Computed values

LiVF6 (C2/m), under uniaxial strain of -2.4% in the [001] direction / r2SCAN+D3(BJ) / static dielectric constant 7
LiGaO2 (I-42d) / r2SCAN+D3(BJ) / static dielectric constant 6; vs lab value: LiGaO2 (Pna21): static permittivity 8.5 (for longitudinal-wave transducer element)
BaPbSn2F8 (Imm2) / DFT-r2SCAN / static dielectric constant 16
Ga2O3 (R-3) / DFT-r2SCAN / static dielectric constant 14; vs lab value: Ga2O3 (C2/m): static permittivity 10 (approximate)
Sr2RuH6 (Fm-3m), under biaxial strain of +3% in the (001) plane, other dimensions fixed / DFT-r2SCAN / static dielectric constant 11
TiO2-II, +5.4% shear deformation between [001] and [100] / DFT-PBEsol / static dielectric constant 75; vs lab value: unstrained TiO2 (phase not stated): static permittivity 85 (at 1 MHz)
LiLa2CuO2S2 (P-4m2), -1.6% equibiaxial strain in (100) / DFT-PBEsol / static dielectric constant 18
Cs3K2AuSb2 (R-3m), -1.2% equibiaxial strain in (0001) / DFT-r2SCAN / static dielectric constant 12